With r2SCAN meta-GGA, we obtain for CoTe2 (P-3m1) a resistivity times mean free path, ρλ (along c) of 30.79 10⁻¹⁶ Ω m². Calculations on Ta5V (P4/mmm, No. 123) (+3% [110] uniaxial strain) with PET-OMat-S (machine-learned potential) (remark: without LO-TO splitting) yield a highest zone-center phonon of 194 cm⁻¹. With BEEF-vdW, we obtain for RbKAuBi (P21/m) a lowest optical phonon at the zone centre (negative if imaginary) of 24.73 cm⁻¹. Calculations on AlN (Fm-3m) with DFT (PBEsol) yield a mean electronic relative permittivity of 5.170, a long-wavelength refractive index (mean over directions) of 2.274 and a birefringence (extraordinary less ordinary index) of 0.000. In the lab, AlN (P63mc) shows an electronic permittivity of 4.6. In the lab, AlN (wurtzite, P63mc) shows a refractive index of 2.15 (300 K, infrared). Calculations on C5P4 (R3c, No. 161) with r2SCAN+D3(BJ) yield a lowest optical phonon at the zone centre (negative if imaginary) of 32.62 cm⁻¹. With HSE06 hybrid DFT, we obtain for TlCdRhBr6 (P312, No. 149) a formation energy of -0.88 eV per atom. Calculations on ZnIn2SnO6 (R3, No. 146) (+1.2% [0001] uniaxial strain) with MACE-MPA-0 (machine-learned potential) yield an energy relative to the unstrained cell of 0.841 meV/atom and a uniaxial stress, positive in tension of 1.792 GPa. Calculations on Sc2RuNi (P4/mmm, No. 123) (under 5 GPa pressure) with AM05 yield a density of states within about 0.2 eV of the Fermi level of 0.409 states/eV per atom. With PBEsol+DMFT, we obtain for Ti2TaAl (Fm-3m, No. 225) a largest lasting moment of a d shell in the paramagnet of 0.130 μB, a largest instantaneous moment of a d shell of 1.626 μB and a mass enhancement of the quasiparticles of 1.113. Calculations on chalcopyrite CuBSe2 (+3% [110] uniaxial strain, lateral dimensions fixed) with RS-DDH yield a calculated smallest direct gap of 2.256 eV. With r2SCAN+D4, we obtain for Cs4RbAgO2Te (P4/mmm, No. 123) a volume of 37.8 Å³ per atom. With DFT (PBEsol), we obtain for LiCu2AsS4 (I-42m, No. 121) a bulk modulus of 64 GPa. Calculations on Cs2AsCl5 (I4mm, No. 107) with r2SCAN meta-GGA (remark: without LO-TO splitting) yield a highest zone-center phonon of 368 cm⁻¹. Calculations on Lu2Tl2SSe3 (P3m1, No. 156) with DFT (PBEsol) yield an elastic Debye temperature of 202.0 K. Calculations on PdCuIn4 (I422, No. 97) with PET-OMat-S (machine-learned potential) yield a formation energy of -0.19 eV per atom. With HSE06 hybrid DFT, we obtain for RbSrIrH6 (F-43m, No. 216) (lattice parameters set to CsSrIrH6 values) a calculated smallest direct gap of 4.382 eV.